Computed values

- near-interface oxygen vacancy in a-La2O3/a-HfO2, 1.3 Å into the amorphous HfO2 from interface 1, at a site bonded to 3 Hf + 1 La: HISS (remark: one site in one model; a metastable level in HSE06; the glass itself may hold the carrier; the same calculation in HSE06 missed its lab check) transition level above valence band of amorphous La2O3 (0/-1) 4.74 eV
- monoclinic ZrO2(-111) hydroxylated to 4.5 bridged OH groups/nm², surface Zr atom (bonded to 7 O, and to O of the adsorbate; 1.2 Å below the adsorbate-free surface's top heavy atom) beside intact adsorbed dicobalt hexacarbonyl tert-butylacetylene, coverage 0.75 per nm²: HSE06 ΔSCF on r2SCAN+rVV10 geometries (remark: its lab check passed, but had no case like this; its calibration, in a metal, may not carry over; at best metastable, as a reacted form is lower; less sure, as electrons probably drifted into a level that the hole pulls down; less sure for a transition metal in a compound) core-level Zr 3d5/2 binding energy (from the vacuum level of the adsorbate-free surface, calibrated to one measured line) 186.67 eV
- HfO2 in the amorphous state, reaction Hf-O + H2S → Hf-SH + H-O of one molecule with one Hf-O bond, at one 2.08 Å bond picked for a low transition state and for a low product, with the attacked Hf bonded to 6 O, and the leaving O to 3 Hf at angles of 106° and 147° to the bond: r2SCAN+rVV10 (remark: barely checked against measurements; a learned potential made the glass; other bonds change too; probably about 0.2 eV too low, to judge by coupled cluster on molecules; the search is unsure in glasses with a metal; the highest of 2 saddles; the attacked bond doesn't fully break; a higher saddle may lie on the way) transition-state energy (relative to the free gas and the empty glass) 1.54 eV, activation barrier (from the molecule's lowest state beside the bond) 1.21 eV
- silicon (100) surface in the 2×1 reconstruction with one bromine atom at each end of every dimer, etch step (*Si)SiBr3 + Cl2(g) → *SiCl + SiBr3Cl(g) (Cl2 breaking the last Si-Si back bond; once the site has reacted with 2 Br2), 1.18 nm² cell: r2SCAN+rVV10 (remark: includes the strain of a crowded layer; may include the relief of strain in an etched pit) zero-point correction to the reaction energy (from the separated reactants to the separated products) 0.05 eV
- NiSi (space group Pnma, #62), C_Ni–O_Ni defect pair, with both C and O off-center,, MnP type structure, 96-site supercell, 2.59 Å apart, on lattice sites 3.85 Å apart, sharing 2 host neighbours, C beside 4 Si and 1 Ni, O beside 3 Si: r²SCAN (remark: not checked against measurements; may include binding to the vacancies beside the guests; the interaction reaches far, so further shells and periodic images may matter) binding energy (positive if they attract) 0.207 eV
- Si3N4/Si(001) stack, N atom (bonded to 3 Si at 1.76 to 1.86 Å; 5.2 Å from the defect's centre; 0.1 Å into the amorphous Si3N4 from the interface) at interstitial H (charge +1; 0.4 Å into the Si from the interface) in a stack: HSE06 ΔSCF (remark: atoms' shifts narrowly missed their lab check; one small model of the interface) core-level N 1s binding-energy shift (relative to the same atom without the defect) 0.25 eV
- Ge(111) with one H on each top Ge atom, etch step (*Ge)3GeCl + HF(g) → (*Ge)2GeClF + *GeH (HF breaking the Ge-Ge back bond), 1.25 nm² cell: r2SCAN+rVV10 (remark: not checked against measurements) adsorption energy before reaction (negative if bound) -0.31 eV, reaction energy (from the separated reactants to the product) 0.50 eV
- interfacial S at coincident Ru(0001)/TaN(0001) (WC type, Ta-terminated), one solute atom per 1.01 nm², matched at 16:13 surface cells, rotated by 13.9°, TaN strained by 2.2% and 2.2%: r²SCAN (remark: not checked against measurements; an idealized interface, with no sites tried inside the TaN) segregation energy from a substitutional site in bulk Ru (negative if bound) (most stable site) -1.83 eV
- amorphous Ga-Zn oxide (Ga:Zn = 5:1), O atom (bonded to 3 Ga at 1.87 to 1.98 Å), defect-free, quenched sample 7: r²SCAN (remark: such values missed their lab check; a learned potential made the glass) quadrupole coupling C_Q of ¹⁷O 4.42 MHz, field-gradient asymmetry η 0.44
- reaction of Co(CH2CHCH2)(CO)3 with HI to form CoI(CO)3 and CH3CHCH2 in the gas phase: PBE0-D3(BJ)//ωB97X-D3(BJ) (remark: the same calculation in ωB97M-V missed its lab check on transition metals' reaction enthalpies) reaction enthalpy at 298 K -92.5 kJ/mol
- fluorinated ZnO(0001) (wurtzite) with a bridging-F coverage of 5.6 nm⁻², etch step *ZnF + *O + HF(g) + HF(g) → *ZnF-F + *O-H + HF(g), where F is shared with Zn and Zn (HF splitting its H-F bond over ZnF and O, with a second HF as the proton's relay), at a site with one O that starts bonded to Zn at 1.95, Zn at 2.01, Zn at 2.04 and Zn at 2.05 Å, 1.08 nm² cell: r2SCAN+rVV10 (remark: the polar slab has an unscreened field) length of the new Zn-F bond in the product 2.11 Å, length of the new O-H bond in the product 0.97 Å
- clean a-Al2O3 slab, Cl atom (bonded to Zr; 3.9 Å above the adsorbate-free surface's top heavy atom) of intact adsorbed ZrCl4, coverage 0.90 per nm²: r2SCAN ΔSCF on r2SCAN+rVV10 geometries (remark: its lab check passed, but had no case like this; one small patch, and a learned potential made the glass; at best metastable, as a reacted form is lower) core-level Cl 2p3/2 binding energy (from the vacuum level of the adsorbate-free surface, calibrated to one measured line) 204.11 eV
- V at an Zr site in a-ZrB2, mean over sites: RPBE on r2SCAN geometries (remark: not checked against measurements; a learned potential made the glass) substitution energy (against bulk V and bulk Zr) 0.79 eV
- alpha-BeO, Be-site Sb, charge +3, no free-carrier scattering, 1e20 defects/cm³: r2SCAN + T-matrix and Boltzmann transport (remark: this method missed its lab check on dopants that give free carriers; the defect's scattering is probably a little low; its structure depends on the supercell's size) mean phonon-defect scattering rate from the force-constant change alone (3 THz) 1.8 ns⁻¹, mean phonon-defect scattering rate from the force-constant change alone (4 THz) 7.2 ns⁻¹, mean phonon-defect scattering rate from the force-constant change alone (6 THz) 83 ns⁻¹, mean phonon-defect scattering rate from the force-constant change alone (8 THz) 200 ns⁻¹, mean phonon-defect scattering rate from the force-constant change alone (12 THz) 180 ns⁻¹, mean phonon-defect scattering rate from the force-constant change alone (16 THz) 180 ns⁻¹
- gaseous ScCl2(NMe2)⁺, doublet, cation of: dichloro(dimethylamido)scandium: ωB97X-D3(BJ) Hirshfeld charge on the Sc atom 0.85 e, Hirshfeld charge on each Cl atom -0.15 e, Hirshfeld charge on the dimethylamido ligand 0.44 e, Hirshfeld spin population on the Sc atom 0.05, Hirshfeld spin population on each Cl atom 0.00, Hirshfeld spin population on the dimethylamido ligand 0.95
- aqueous oxidation of the Si-Si bond of Si(OH)3-SiH2PH2 (a cluster model of phosphorus-doped silicon) by HO2⁻, 3 further explicit waters, etchant at 1 mol/L, multistep oxidation: ωB97M-V/C-PCM//B3LYP-D4 (remark: this method missed its lab check) Gibbs energy of the reactant complex relative to the separated reactants (25 °C) -20.4 kJ/mol, Gibbs energy of the first transition state relative to the separated reactants (Si-O forms, 25 °C) 9.0 kJ/mol, Gibbs energy of the intermediate relative to the separated reactants (adduct, 25 °C) -8.7 kJ/mol, Gibbs energy of the second transition state relative to the separated reactants (Si-O forms, Si-Si breaks, O-O breaks and H transfer, 25 °C) 15.0 kJ/mol, Gibbs energy of the product complex relative to the separated reactants (25 °C) -566.8 kJ/mol